DFT results

The (001) surface plane of Ca3FeN3 (calcium iron nitride) (Cmcm) (12.4 Å film) was studied in r2SCAN, where its electron affinity equals 2.86 eV.
The (010) surface plane of Ti-Ta-Al compound TiTaAl4 (Cmcm) (12.2 Å film) was studied in HSE06 (remark: doubtful), where its density of states within about 0.2 eV of the Fermi level equals 0.296 states/eV per atom.
Within PBEsol+DMFT, TiP4 (titanium phosphide) (C2/c) is found to have a largest lasting moment of a d shell in the paramagnet of 0.381 μB, a largest instantaneous moment of a d shell of 1.659 μB and a mass enhancement of the quasiparticles of 1.331.
Within HSE06, a neutral Zn vacancy in TaFe4Zn (F-43m) (24-atom cell) is found to have a density of states within about 0.4 eV of the Fermi level of 0.528 states/eV per atom, a spin polarisation near the Fermi level of -40.78 %, a net spin moment of the cell of 35.77 μB and a largest spin moment on one atom of 2.825 μB.